Computed values

YCo2Ga2 [Cmme]; HSE06 hybrid DFT; near-Fermi-level density of states (DOS, window half-width ≈ 0.4 eV) 0.436 states/eV per atom
HfPt4Se9Te [P3m1]; HSE06+D3(BJ); near-Fermi-level density of states (DOS, window half-width ≈ 0.4 eV) 0.107 states/eV per atom
ordered HfTe$_{0.5}$Se$_{0.5}$ [Pc, #7]; PET-OMat-S (machine-learned potential); polycrystalline transverse sound velocity 2.389 km s⁻¹; Θ$_D$ (elastic) 284.1 K
β-RbCrCl3 [C2/m]; DFT (PBEsol) (remark: not the ground state); magnetization M 0.80 μ_B/atom
Mg$_2$Rh$_3$Ge$_2$ (magnesium rhodium germanide) [R$\bar{3}$m, #166], neutral Mg$_\text{Ge}$, 28-atom cell; DFT (PBEsol); near-Fermi-level density of states (DOS, window half-width ≈ 0.4 eV) 0.430 states/eV per atom
Cu2HfP2 [P-3m1]; DFT-LDA; near-Fermi-level density of states (DOS, window half-width ≈ 0.2 eV) 0.134 states/eV per atom
W3P2N [R32]; DFT (PBEsol); density 13.40 g/cm³; mean nearest-neighbour (NN) spacing 2.333 Å; length of lattice vector a 5.423 Å; length of lattice vector c 9.159 Å; average distance d$_{avg}$ from N to the 6 nearest atoms 2.303 Å; average distance d$_{avg}$ from P to the 6 nearest atoms 2.410 Å
intermetallic LaCeIr$_2$Ga$_6$ [Amm2, #38]; PET-OMat-S (machine-learned potential); bulk modulus K 84 GPa
Ni$_2$As (nickel arsenide) [Fm$\bar{3}$m, #225], (111) slab, 12.5 Å film; DFT-LDA; near-Fermi-level density of states (DOS, window half-width ≈ 0.2 eV) 0.892 states/eV per atom
LiH$_2$N [C2/c, #15], two-dimensional (2D) nanosheet, 2 layers; HSE06+D3; separation of the outermost nuclei along the surface normal 8.607 Å; average spacing between adjacent layers 5.217 Å
BaTi$_4$O$_6$ (barium titanium oxide) [P4/mmm, #123], neutral V$_\text{Ti}$ (5-fold site), 33-atom cell, from the pure elements; r2SCAN meta-GGA; defect formation enthalpy ΔH$_f$ 3.73 eV
Zr3Ir2NiZnAl2 [Amm2], (010) surface, 18.3 Å film; r2SCAN meta-GGA; WF 4.01 eV